* AgPuO4 (No. 65): r2SCAN Pu–O nearest-neighbor distance 1.82 Å, Ag–O nearest-neighbor distance 2.12 Å
* YNiPdSi2 (No. 119): r2SCAN closest Si–Si contact distance 2.37 Å, Ni–Si nearest-neighbor distance 2.38 Å, Pd–Si nearest-neighbor distance 2.38 Å, Y–Si nearest-neighbor distance 3.09 Å
* Ca6Mg5Al2Si11O36 (P1): r2SCAN Si–O nearest-neighbor distance 1.59 Å, Al–O nearest-neighbor distance 1.74 Å, Mg–O nearest-neighbor distance 2.04 Å, Ca–O nearest-neighbor distance 2.31 Å
* Na2SrNpO4 (No. 10): r2SCAN Np–O nearest-neighbor distance 2.18 Å, Sr–O nearest-neighbor distance 2.48 Å, Na–O nearest-neighbor distance 2.49 Å
* Ba5SnGe2 (No. 140): r2SCAN closest Ge–Ge contact distance 2.64 Å, Ba–Ge nearest-neighbor distance 3.47 Å, Ba–Sn nearest-neighbor distance 3.73 Å
* RbKAuAs (Ama2): r2SCAN+rVV10 Au–As nearest-neighbor distance 2.50 Å, K–As nearest-neighbor distance 3.39 Å, Rb–As nearest-neighbor distance 3.44 Å
* BaNiRhAs2 (No. 119): r2SCAN Ni–As nearest-neighbor distance 2.40 Å, Rh–As nearest-neighbor distance 2.40 Å, Ba–As nearest-neighbor distance 3.45 Å
* ScMgGa2 (No. 63): r2SCAN closest Ga–Ga contact distance 2.51 Å, Mg–Ga nearest-neighbor distance 2.80 Å, Sc–Ga nearest-neighbor distance 2.88 Å